| crystal | system | method | remark | result |
|---|---|---|---|---|
| 180° domain wall on the (100) plane in tetragonal Pb0.833Sr0.167TiO3 | 180-site random alloy, single realization | HSE06 on r²SCAN+rVV10 geometries | not checked against measurements; may not be converged with the cell's length | average Peierls-type barrier for one-step motion of a flat domain wall 80 mJ/m² |
| 180° ferroelectric domain wall parallel to (010) in the polar orthorhombic (Pca2_1) phase of Hf0.929Y0.036Nb0.036O2 | tetragonal component switched, polar layers matched across the boundary, locally orthorhombic Pbca, one sample of random alloy disorder on 168 sites | HSE06 on r²SCAN+rVV10 geometries | not checked against measurements; its three steps pass no Nb | mean barrier for the wall to move one step, held flat (with oxygen crossing the cation plane) 323 mJ/m² |
| wurtzite Al0.750Y0.250N, 180° domain wall, (11-20) wall plane | armchair inversion domain wall, one random 240-site supercell | LDA on r²SCAN+rVV10 geometries | not checked against measurements; the path didn't fully converge | average Peierls-type barrier for one-step motion of a flat domain wall 172 mJ/m² |